DFT results

Within optB88-vdW//rev-vdW-DF2, the reaction TaCp(CO)4(g) + 3 AlH3(N(CH3)3)(g) → Al3Ta(s) + CpH(g) + 3 N(CH3)3(g) + 4 CO(g) + 4 H2(g) (remark: this method missed its lab check, putting depositions too far uphill) is found to have a reaction energy (electronic) of 3.39 eV, a reaction Gibbs energy at 200 °C with all gaseous species at partial pressures of 1 bar of -1.90 eV, a reaction Gibbs energy at 300 °C with all gaseous species at partial pressures of 1 bar of -2.92 eV and a reaction Gibbs energy at 400 °C with all gaseous species at partial pressures of 1 bar of -3.95 eV.

Within RPBE-D3//r²SCAN+rVV10, atomic O adsorbed on α-cristobalite SiO2(101) with 2.4 OSiMe3 and 2.4 OH per nm² (coverage 0.61 per nm², reacted: CH3O (with CH3 from the surface, on Si)) (remark: not checked against measurements; one of several forms of this termination; other products may be lower) is found to have an E_ads for reactive adsorption from the gas phase (negative if exothermic) of -5.41 eV.

a pair of neutral He and Os atoms in vacuum (lowest-lying state found, central collision (b = 0), energy in the centre-of-mass frame) was studied in scalar-relativistic r²SCAN (remark: not checked against measurements; lacks spin-orbit coupling, which matters here), where its minimum interatomic separation R_min in a collision at 1 eV equals 1.792 angstrom, its minimum interatomic separation R_min in a collision at 3 eV equals 1.371 angstrom, its minimum interatomic separation R_min in a collision at 10 eV equals 1.110 angstrom, its minimum interatomic separation R_min in a collision at 30 eV equals 0.895 angstrom and its minimum interatomic separation R_min in a collision at 100 eV equals 0.663 angstrom.

the oxidation of the Si–Si bond in the silicon cluster model SiH₂(OH)-SiH₂OH by HO₂⁻ in aqueous solution (3 extra explicit H2O, [etchant] = 1 M, multistep oxidation pathway) was studied in PBE0-D3(BJ)/SMD//B3LYP-D4 (remark: this method missed its lab check), where its Gibbs free energy of the reactant complex relative to the separated reactants at 25 °C equals -24.1 kJ mol⁻¹, its Gibbs energy of activation Δ‡G for TS1 measured from the isolated reactants (formation of the Si-O bond, 25 °C) equals 9.8 kJ mol⁻¹, its Gibbs energy of the addition intermediate at 25 °C measured from the isolated reactants equals -8.5 kJ mol⁻¹, its G_rel of TS2 (Si–O formation + Si–Si scission + O–O scission + H transfer, 25 °C, zero at isolated reactants) equals 10.2 kJ mol⁻¹ and its relative Gibbs energy of the post-reaction complex (25 °C, separated reactants as zero) equals -571.2 kJ mol⁻¹.

Within G0W0@r²SCAN + r²SCAN relaxation energies, Ni_{Ge} in GeSi₃ in P4̄m2 (alloy with an ordered atomic arrangement) (remark: less sure for a partly filled d or f shell; not converged with the cell's size; not checked against measurements) is found to have an acceptor ionization energy (0/1−) of 0.74 eV.

wurtzite-structure GaN with 6.25% anion-site occupancy by oxygen and 2.08% charge-compensating metal-site vacancies (Ga₄₇N₄₅O₃ supercell, cell shape and volume relaxed to zero stress) was studied in HSE (remark: not checked against measurements), where its a equals 3.186 angstrom and its cell parameter c equals 5.171 angstrom.

Within optB88-vdW//rev-vdW-DF2, HCl adsorbed on the Rh(111) surface precovered with 7.0 × 10^14 Cl atoms/cm² (lateral cell area: 1.01 nm²) (remark: the same calculation in rev-vdW-DF2 missed its lab check on clean surfaces) is found to have an E_ads (negative if bound) of -0.29 eV.

wurtzite Al0.67Sc0.33N with Be on 18.8% of the cation sites and compensating vacancies on 6.25% of the N sites (stress-free, one quasi-random Al23Sc16Be9N45 cell) was studied in r²SCAN+rVV10, where its static dielectric constant perpendicular to c at fixed strain equals 9.77 and its clamped static relative permittivity along the c axis equals 15.75.